a dielectric-dependent hybrid+SOC run on β-Al₁.₅In₀.₂₅Ga₀.₂₅O₃/β-AlIn₀.₅Ga₀.₅O₃ heterostructure (substrate: β-Ga₂O₃(001)) finished: CBM of β-AlIn₀.₅Ga₀.₅O₃ relative to β-Al₁.₅In₀.₂₅Ga₀.₂₅O₃ = -0.713 eV, calculated energy gap of β-Al₁.₅In₀.₂₅Ga₀.₂₅O₃ = 6.210 eV, calculated energy gap of β-AlIn₀.₅Ga₀.₅O₃ = 5.142 eV
HSE06+SOC run on InP/In0.625Ga0.375As on AlAs0.625Sb0.375(001) finished: CBM of In₀.₆₂₅Ga₀.₃₇₅As relative to InP = -0.367 eV, VBM of InP relative to In₀.₆₂₅Ga₀.₃₇₅As = -0.480 eV, calculated energy gap of InP = 1.393 eV, calculated energy gap of In₀.₆₂₅Ga₀.₃₇₅As = 0.547 eV
a dielectric-dependent hybrid+SOC run on PbHf0.75Ge0.25O3/BaTiO3 on KTa0.75Nb0.25O3(001) (remark: this method failed a lab check: barrier for electrons) finished: CBM of BaTiO₃ relative to PbHf₀.₇₅Ge₀.₂₅O₃ = -0.439 eV
HSE06+SOC run on HgMgSe (37.5% Hg)/Hg₀.₂₅Mg₀.₇₅S₀.₃₁₂₅Se₀.₆₈₇₅ heterostructure (substrate: InP(001)) finished: CBM of Hg₀.₂₅Mg₀.₇₅S₀.₃₁₂₅Se₀.₆₈₇₅ relative to Hg₀.₃₇₅Mg₀.₆₂₅Se = 0.303 eV, VBM of Hg₀.₃₇₅Mg₀.₆₂₅Se relative to Hg₀.₂₅Mg₀.₇₅S₀.₃₁₂₅Se₀.₆₈₇₅ = 0.370 eV, calculated energy gap of Hg₀.₃₇₅Mg₀.₆₂₅Se = 1.692 eV, calculated energy gap of Hg₀.₂₅Mg₀.₇₅S₀.₃₁₂₅Se₀.₆₈₇₅ = 2.365 eV
a dielectric-dependent hybrid+SOC run on LaSc0.5In0.5O3/BaZr0.5Hf0.5O3 on LaSc0.5In0.5O3(001) (remark: this method failed a lab check: barrier for electrons) finished: CBM of BaZr₀.₅Hf₀.₅O₃ relative to LaSc₀.₅In₀.₅O₃ = -1.374 eV
HSE06+SOC run on InAs0.9375Sb0.0625/Al0.25Ga0.75Sb on GaSb(001) finished: CBM of Al₀.₂₅Ga₀.₇₅Sb relative to InAs₀.₉₃₇₅Sb₀.₀₆₂₅ = 1.083 eV, VBM of InAs₀.₉₃₇₅Sb₀.₀₆₂₅ relative to Al₀.₂₅Ga₀.₇₅Sb = -0.411 eV, calculated energy gap of InAs₀.₉₃₇₅Sb₀.₀₆₂₅ = 0.208 eV, calculated energy gap of Al₀.₂₅Ga₀.₇₅Sb = 0.880 eV
HSE06+SOC run on In₀.₆₈₇₅Ga₀.₃₁₂₅As₀.₀₆₂₅P₀.₉₃₇₅/InGaP (43.75% In) heterostructure (substrate: GaAs(001)) finished: CBM of In₀.₄₃₇₅Ga₀.₅₆₂₅P relative to In₀.₆₈₇₅Ga₀.₃₁₂₅As₀.₀₆₂₅P₀.₉₃₇₅ = 0.236 eV, VBM of In₀.₆₈₇₅Ga₀.₃₁₂₅As₀.₀₆₂₅P₀.₉₃₇₅ relative to In₀.₄₃₇₅Ga₀.₅₆₂₅P = 0.133 eV, calculated energy gap of In₀.₆₈₇₅Ga₀.₃₁₂₅As₀.₀₆₂₅P₀.₉₃₇₅ = 1.586 eV, calculated energy gap of In₀.₄₃₇₅Ga₀.₅₆₂₅P = 1.955 eV
HSE06+SOC run on AlGaN (31.25% Al)/AlGaN (75% Al) heterostructure (substrate: AlN(0001)) finished: CBM of Al₀.₇₅Ga₀.₂₅N relative to Al₀.₃₁₂₅Ga₀.₆₈₇₅N = 0.588 eV, calculated energy gap of Al₀.₃₁₂₅Ga₀.₆₈₇₅N = 3.965 eV, calculated energy gap of Al₀.₇₅Ga₀.₂₅N = 5.042 eV
a dielectric-dependent hybrid+SOC run on Ba₀.₅Sr₀.₅Hf₀.₂₅Ti₀.₇₅O₃/NaNbO₃ heterostructure (substrate: NaNbO₃(001)) (remark: this method failed a lab check: barrier for electrons) finished: CBM of NaNbO₃ relative to Ba₀.₅Sr₀.₅Hf₀.₂₅Ti₀.₇₅O₃ = -0.294 eV
HSE06+SOC run on Al0.8125Ga0.1875As/In0.3125Ga0.6875P on Al0.1875Ga0.8125As(001) finished: CBM of In₀.₃₁₂₅Ga₀.₆₈₇₅P relative to Al₀.₈₁₂₅Ga₀.₁₈₇₅As = 0.036 eV, VBM of Al₀.₈₁₂₅Ga₀.₁₈₇₅As relative to In₀.₃₁₂₅Ga₀.₆₈₇₅P = -0.054 eV, calculated energy gap of Al₀.₈₁₂₅Ga₀.₁₈₇₅As = 1.972 eV, calculated energy gap of In₀.₃₁₂₅Ga₀.₆₈₇₅P = 1.953 eV
a dielectric-dependent hybrid+SOC run on SrHf₀.₅Ti₀.₅O₃/AgNb₀.₇₅Sb₀.₂₅O₃ heterostructure (substrate: AgNb₀.₇₅Sb₀.₂₅O₃(001)) (remark: this method failed a lab check: barrier for electrons) finished: CBM of AgNb₀.₇₅Sb₀.₂₅O₃ relative to SrHf₀.₅Ti₀.₅O₃ = -1.495 eV
HSE06+SOC run on AlAsP (43.75% P)/AlGaAs (37.5% Al) heterostructure (substrate: GaAs(110)) finished: CBM of Al₀.₃₇₅Ga₀.₆₂₅As relative to AlAs₀.₅₆₂₅P₀.₄₃₇₅ = 0.341 eV, VBM of AlAs₀.₅₆₂₅P₀.₄₃₇₅ relative to Al₀.₃₇₅Ga₀.₆₂₅As = -0.519 eV, calculated energy gap of AlAs₀.₅₆₂₅P₀.₄₃₇₅ = 1.989 eV, calculated energy gap of Al₀.₃₇₅Ga₀.₆₂₅As = 1.811 eV
HSE06+SOC run on InGaAs (25% In)/AlAsSb (25% Sb) heterostructure (substrate: InP(001)) finished: CBM of AlAs₀.₇₅Sb₀.₂₅ relative to In₀.₂₅Ga₀.₇₅As = 0.619 eV, VBM of In₀.₂₅Ga₀.₇₅As relative to AlAs₀.₇₅Sb₀.₂₅ = 0.272 eV, calculated energy gap of In₀.₂₅Ga₀.₇₅As = 0.609 eV, calculated energy gap of AlAs₀.₇₅Sb₀.₂₅ = 1.500 eV
HSE06+SOC run on CdSe/CdSTe (62.5% Te) heterostructure (substrate: GaSb(001)) finished: CBM of CdS₀.₃₇₅Te₀.₆₂₅ relative to CdSe = 0.330 eV, VBM of CdSe relative to CdS₀.₃₇₅Te₀.₆₂₅ = -0.606 eV, calculated energy gap of CdSe = 1.388 eV, calculated energy gap of CdS₀.₃₇₅Te₀.₆₂₅ = 1.112 eV
HSE06+SOC run on AlGaAs (37.5% Al)/GaAs heterostructure (substrate: Al₀.₃₇₅Ga₀.₆₂₅As(001)) finished: CBM of GaAs relative to Al₀.₃₇₅Ga₀.₆₂₅As = -0.291 eV, VBM of Al₀.₃₇₅Ga₀.₆₂₅As relative to GaAs = -0.223 eV, calculated energy gap of Al₀.₃₇₅Ga₀.₆₂₅As = 1.807 eV, calculated energy gap of GaAs = 1.293 eV
HSE06+SOC run on GaAs/AlGaAs (68.75% Al) heterostructure (substrate: GaAs(110)) finished: CBM of Al₀.₆₈₇₅Ga₀.₃₁₂₅As relative to GaAs = 0.252 eV, VBM of GaAs relative to Al₀.₆₈₇₅Ga₀.₃₁₂₅As = 0.393 eV, calculated energy gap of GaAs = 1.304 eV, calculated energy gap of Al₀.₆₈₇₅Ga₀.₃₁₂₅As = 1.950 eV